HSE06 run on IrNi3Si2 in Pmc21, V_Si (q = 0) (next to 1 Ir and 8 Ni), 24-atom supercell, referenced to the pure elements (remark: doubtful: it includes the strain energy of another functional's geometry) finished: formation energy = 3.86 eV